At the r²SCAN+U level, CrRhO₄ (I4₁md) shows a density of states at the Fermi level of 0.15 per eV per atom.